Crystal, Symmetry, System, Method, Lattice thermal conductivity along c at 300 K by the Boltzmann equation in HSE06 [W/(m K)]
PbGeTe2, Pm, temperature: 300, HSE06, 1.06
ZrSi2O6, C2/c, temperature: 300, HSE06, 12.91
In2Mg2S5, P-3m1, temperature: 300, HSE06+D3, 1.84
ZrSnSe4, Imm2, temperature: 300, HSE06+D3, 1.28